Compound	Space group	Functional	Result	measured
Sr3Ga2Ge4O14	P321	r2SCAN	volumetric mass density 5.08 g/cm3; formation energy ΔE_cp relative to the most competing phases -3 meV/atom; cohesive energy 5.19 eV atom⁻¹	-
trigonal Sb3TeBr7	#156	vdW-DF3-opt2	volumetric mass density 4.79 g/cm3; formation energy ΔE_cp relative to the most competing phases 15 meV/atom	-
triclinic KSnF3	#2	r2SCAN+rVV10	volumetric mass density 3.99 g/cm3; formation energy ΔE_cp relative to the most competing phases -14 meV/atom; cohesive energy 4.16 eV atom⁻¹	-
orthorhombic ordered Cs2In1.5Al0.5SiP4	#18	r2SCAN+rVV10	volumetric mass density 4.02 g/cm3; formation energy ΔE_cp relative to the most competing phases 2 meV/atom; cohesive energy 3.49 eV atom⁻¹	-
hexagonal SnTe	#194	r2SCAN+rVV10	volumetric mass density 6.39 g/cm3; formation energy ΔE_cp relative to the most competing phases 23 meV/atom; cohesive energy 3.25 eV atom⁻¹; Fermi-level density of states 0.01 per eV per atom	SnTe (Fm-3m): density = 6.45 g/cm³ (298 K), cohesive energy = 568 kJ/mol (heats of formation)
cubic NaHg	#221	r2SCAN	volumetric mass density 7.47 g/cm3; formation energy ΔE_cp relative to the most competing phases 14 meV/atom; cohesive energy 1.02 eV atom⁻¹; Fermi-level density of states 0.42 per eV per atom	-
monoclinic Zn4Ta3NF20	#12	r2SCAN	volumetric mass density 4.56 g/cm3; formation energy ΔE_cp relative to the most competing phases 32 meV/atom; cohesive energy 4.82 eV atom⁻¹	-
CdBeF4	I41/amd	r2SCAN	volumetric mass density 4.64 g/cm3; formation energy ΔE_cp relative to the most competing phases -3 meV/atom; cohesive energy 4.37 eV atom⁻¹	-
TlGaTe2	C2/c	r2SCAN+rVV10	volumetric mass density 6.64 g/cm3; formation energy ΔE_cp relative to the most competing phases 39 meV/atom; cohesive energy 3.00 eV atom⁻¹	-
trigonal Ba3Ga3Ge2NbO14	#150	r2SCAN	volumetric mass density 5.32 g/cm3; formation energy ΔE_cp relative to the most competing phases -12 meV/atom; cohesive energy 5.53 eV atom⁻¹	-
cubic ScTi3Ni12	#229	r2SCAN	volumetric mass density 7.98 g/cm3; formation energy ΔE_cp relative to the most competing phases 6 meV/atom; cohesive energy 5.06 eV atom⁻¹; Fermi-level density of states 0.28 per eV per atom	-
orthorhombic TiSi	#63	r2SCAN	volumetric mass density 4.27 g/cm3; formation energy ΔE_cp relative to the most competing phases -40 meV/atom; cohesive energy 5.47 eV atom⁻¹; Fermi-level density of states 0.31 per eV per atom	TiSi (orthorhombic, Pnma): density = 4.34 g/cm³ (printed as specific gravity)